r2SCAN meta-GGA predicts that marcasite-type FeP2 has a lattice contribution to the thermal conductivity at room temperature, maximized over direction (Boltzmann equation, r2SCAN functional) of 88.93 W/mK, a Λ at κ_cum/κ_L = 0.5 (r2SCAN phonon BTE, 300 K) of 65.4 nm and an isotropic average of the lattice thermal conductivity tensor at room temperature without isotopic disorder (phonon Boltzmann equation, r2SCAN meta-GGA) of 82.56 W/mK.